formula & space group & functional & largest long-lived local moment along one axis in paramagnetic DMFT [Bohr magnetons] \\
\hline
CrF₃ & R3̄c & r²SCAN+DMFT at 600 K, paramagnetic & 2.94 \\